Computed values

* fragmentation of an isolated SnF$_{4}$(NH$_{3}$) molecule into SnF$_{4}$⁻ and NH$_{3}$ upon electron attachment: CCSD(T)//ωB97X-D3(BJ) (remark: not checked against measurements) 0 K thermochemical threshold energy -1.16 eV
* cubic BeTe [F$\bar{4}$3m, No. 216], decohesion between adjacent (111) planes, fracture surfaces ending in Be and Te layers respectively, originally 2.45 Å apart: r²SCAN (remark: on a k-mesh that may miss the band edges) theoretical bandgap at a rigid opening displacement of 1.05 Å 1.25 eV, theoretical bandgap at a rigid opening displacement of 1.4 Å 0.68 eV, theoretical bandgap at a rigid opening displacement of 1.9 Å 0.00 eV, theoretical bandgap at a rigid opening displacement of 2.6 Å 0.00 eV, theoretical bandgap at a rigid opening displacement of 3.6 Å 0.00 eV
* unsupported 6-cation-layer slab model of the rutile (P42/mnm) TiO$_{2}$ (110) surface, dopants in the second cation layer: 2 Sm for Ti and 1 O vacancy in a bare 2×1 cell of 38 Å²: LDA on r²SCAN+rVV10 geometries (remark: the same calculation in r2SCAN+rVV10 missed its lab check) segregation energy from the film center, negative if favorable -0.299 eV per Sm
* bare zinc-blende ZnS(110), recoil ejection of S from the surface, kick along the outward normal to the S atom, which has 4 S-Zn bonds to the surface and lies 2.05 Å below the highest atom, 1.22 nm² cell at 0 K, one trajectory after a recoil of 10.14 eV: r²SCAN molecular dynamics change in potential energy ΔU at t = 7.01 fs 1.05 eV, change in potential energy ΔU at t = 14.68 fs 2.64 eV, change in potential energy ΔU at t = 23.01 fs 3.07 eV, change in potential energy ΔU at t = 32.09 fs 4.64 eV, change in potential energy ΔU at t = 43.26 fs 6.40 eV, change in potential energy ΔU at t = 56.77 fs 7.20 eV